Li$_4$Sr$_2$CaSi$_2$N$_6$ (112) (C2/m, monoclinic) was studied in r2SCAN, where its ionization energy equals 2.73 eV. Within r2SCAN, Mg$_3$Sn$_3$O$_6$N$_2$ (01$\bar{1}$2) (R$\bar{3}$m, rhombohedral) is found to have an ionization energy of 6.03 eV. Mg$_2$Ni$_3$Si (P4$_1$32, cubic) was studied in r2SCAN, where its shear elastic modulus equals 72 GPa and its Young's modulus E equals 184 GPa. Within r2SCAN, LaBiAl2O6 (Cmc21) is found to have a minimum splitting between the top two valence bands near the VBM of 0.16 eV, a hole effective mass in the lightest direction of 1.18 m0, an effective hole mass m$_h$* along the direction of largest mass of 19.02 m0 and a VB1–VB2 splitting at the VBM of 0.25 eV. B1 GaN was studied in a search for surface states (r²SCAN), where its calculated band gap narrowing due to unoccupied surface states equals 0.52 eV, its calculated energy by which filled surface states extend into the bandgap equals 0.05 eV and its calculated combined extension of occupied and unoccupied surface states into the gap equals 0.57 eV. Within r2SCAN, Zr$_6$O$_2$N (P$\bar{3}$1m, trigonal) is found to have a shear elastic modulus of 84 GPa and a Young's modulus E of 217 GPa. Within PBEsol, Li$_2$Zr$_3$N$_4$ (0001) (P3m1, trigonal) is found to have an E$_{surf}$ of 0.23 J/m^2. Li3Ba3CaLuHfO9 (C2221) was studied in r2SCAN, where its compression modulus equals 98 GPa.